Crystal, Case, Method, Remark, E_rel of an interstitial in bulk Ge vs. the main interface site [eV], Energy at the substitutional site in the second Ge atomic layer relative to the main interface site [eV], "Interstitial site energy at the interface, referenced to the main interface site [eV]", ΔE (interstitial in Si0.5Ge0.5 interior minus main interface site) [eV]
Cu in an interfacial interstitial site of the Si0.5Ge0.5/Ge(001) heterostructure, 1.55×10¹⁴ atoms/cm², HSE, another sort of site lies lower; the alloy is an ordered stand-in, 0.27, 0.33, 0.00, -0.02